Calculated properties

Formula & Symmetry & Case & Method & Remark & Result \\
\hline
4H-S$_{2}$Sn & - & Hf substituting for Sn, 25% Hf & r2SCAN+rVV10 & doubtful & lattice constant c 11.94 Å \\
cinnabar (HgS) & P3$_{2}$21, no. 154 & W substituting for Hg, 1 in 12 & r2SCAN+rVV10 & doubtful & lattice constant c 9.613 Å \\
rhombohedral graphite (C) & R-3m & S substituting for C, 1 in 64 & r2SCAN+rVV10 & doubtful: the k-mesh, or the interpolation on it, may be too coarse & lattice constant c 10.27 Å; change in volume per atom 3.607 % \\
magnesium chromium sulfide MgCr$_{4}$S$_{8}$ & R$\bar{3}$m, no. 166 & Fe substituting for Cr (site 2 of 2), 1 in 8 & r²SCAN & doubtful & lattice constant c 16.94 Å; mean distance from the doped site to its 6 nearest neighbours 2.333 Å; change in volume per atom -0.083 % \\
zinc aluminum telluride Zn$_{2}$AlTe$_{4}$ & P$\bar{4}$2m, no. 111 & Mn substituting for Zn, 1 in 8 & r²SCAN & - & lattice constant c 5.762 Å; mean distance from the doped site to its 4 nearest neighbours 2.662 Å; change in volume per atom 0.814 % \\
Ca$_{3}$Cl$_{2}$Cu$_{2}$O$_{4}$ & I4/mmm, no. 139 & P substituting for O, 25% P & r²SCAN & - & lattice constant c 24.91 Å; mean distance from the doped site to its 2 nearest neighbours 2.224 Å; change in volume per atom 16.54 % \\
Ag2CdSiTe4 & Fmm2 & - & HSE06 & - & lattice constant c 12.77 Å; density 5.677 g/cm³; mean distance to the nearest neighbour 2.639 Å; mean distance from Ag to its 4 nearest neighbours 2.786 Å \\
Bi2STeCl2 & P3m1 & Sb substituting for Te, 25% Sb & r2SCAN+D3(BJ) & doubtful: the k-mesh, or the interpolation on it, may be too coarse & lattice constant c 12.54 Å; mean distance from the doped site to its 3 nearest neighbours 3.060 Å; change in volume per atom -0.498 % \\
tetragonal spinel O$_{4}$V$_{2}$Zn & - & Li substituting for vanadium, 1 in 8 & PBEsol & - & lattice constant c 8.260 Å; mean distance from the doped site to its 6 nearest neighbours 2.072 Å; change in volume per atom -2.605 % \\
1T-TiS2 & P-3m1 & Ir substituting for Ti, 1 in 9 & r2SCAN+D3(BJ) & doubtful & lattice constant c 5.733 Å \\
LiBaInCl6 & P312 & Se substituting for Cl, 16.7% Se & r²SCAN & - & lattice constant c 5.769 Å; mean distance from the doped site to its 2 nearest neighbours 2.738 Å; change in volume per atom -5.034 % \\
CsC8 & P6/mmm & - & PBEsol & doubtful & lattice constant c 5.899 Å \\
HKTe & P1, no. 1 & - & PBEsol & doubtful: the k-mesh, or the interpolation on it, may be too coarse & lattice constant c 6.269 Å \\
Ni-Mn-Fe compound Ni$_{4}$Mn$_{3}$Fe & I4/mmm, no. 139 & - & PBEsol & doubtful & lattice constant c 6.442 Å \\
γ-N$_{3}$Nb$_{4}$ & - & Ce substituting for Nb (4-fold site), 25% Ce & r²SCAN & - & lattice constant c 9.272 Å; mean distance from the doped site to its 4 nearest neighbours 2.373 Å; change in volume per atom 12.69 % \\
BaWO4 & C2/c & Ca substituting for W, 1 in 4 & HSE06 & - & lattice constant c 12.87 Å; mean distance from the doped site to its 4 nearest neighbours 2.282 Å; change in volume per atom 2.988 % \\